Calculated properties

We ran SevenNet-l3i5 (machine-learned potential) on Na2BaSrB2O6 [Cm, monoclinic] and found that its VRH shear modulus G is 28.57 GPa, its VRH-averaged elastic modulus E is 74.94 GPa, its highest Gamma-point phonon wavenumber of the calculated cell is 1189 cm-1, its energy of mixing ΔE_mix (reference states: NaBaBO3 and NaSrBO3, both in space group C2/m) is 4.783 meV atom⁻¹, its Poisson's ratio ν_H in the Hill approximation is 0.311 and its speed of sound (longitudinal, polycrystalline) is 5.104 km/s.
When CsTiSe2 [C2/c, monoclinic] is calculated with r²SCAN, the VRH shear modulus G is 7.04 GPa, the VRH-averaged elastic modulus E is 18.24 GPa, the maximum site-projected spin moment is 0.861 μ_B, the Poisson's ratio ν_H in the Hill approximation is 0.295, the speed of sound (longitudinal, polycrystalline) is 2.491 km/s and the transverse wave speed c_T in a polycrystalline solid is 1.343 km/s.